Simulation summary

GGA-PBE predicts that 4H-SiC has a theoretical direct band gap of 3.411 eV. As measured, SiC (cubic, F-43m) has a smallest direct gap of 6.0 eV (300 K).
r²SCAN gives AlMo in P4/mmm a theoretical bandgap of 0.00 eV.
HSE predicts that TiVO4 in C2/c, no. 15 has a highest spin moment of any atom of 0.843 μB.
r2SCAN+rVV10 predicts that PbGe in F-43m (+0.8% uniaxial strain along [111]) has a theoretical bandgap of 0.00 eV.
GGA-PBE gives cotunnite-type CaH2 (shear strain of +6.75% between the [001] and [100] directions) a mean NN distance of 2.282 Å, a minimum first-shell distance around Ca of 2.212 Å and a longest Ca–neighbour distance in the first coordination sphere of 2.698 Å.
LDA gives ScPb2TaO6 in Pmm2, no. 25 an average electron effective mass of 0.32 m₀.
AM05 predicts that W has a density of states within about 0.2 eV of the Fermi energy of 0.439 states/eV per atom, a mean Fermi velocity ⟨v_F⟩ of 8.285 10⁵ m/s, a modulus of rigidity (Hill average) of 162.2 GPa, an isotropic Young's modulus in the Voigt–Reuss–Hill (VRH) scheme of 419.4 GPa, a C11 of 561.7 GPa and a C12 of 224.3 GPa. When it is measured, the shear modulus is 160.6 GPa (293 K), the Young's modulus is 405 GPa (298 K, fibre), the C11 is 523 GPa (cubic, single crystal, 298 K, adiabatic) and the C12 is 205 GPa (bcc).
MACE-MPA-0 (machine-learned potential) gives WMoO6 in P21/m, no. 11 (-3% [001] uniaxial strain) a V/N of 14.4 A^3/atom.